ordered ZnS$_{0.375}$Se$_{0.25}$Te$_{0.375}$ (#6), phosphorus substituting for sulfur (site 2 of 3), 1 in 6; r²SCAN; unit cell dimension a 7.068 Å; b-axis length 4.005 Å; c 13.51 Å; average bond length at the dopant site (4 nearest neighbors) 2.302 Å; relative change in mean atomic volume -0.036 %
(110)-oriented FeMn$_2$Ni$_2$Pt surface (#99), 3.8 Å film; HSE06 (remark: doubtful: the run may have ended in a false, metastable or unconverged electronic or spin state); DOS within ~0.2 eV of E$_F$ 0.163 states/eV per atom; spin polarization near E$_F$ 1.19 %; maximum spin magnetic moment on a single atom 4.382 Bohr magnetons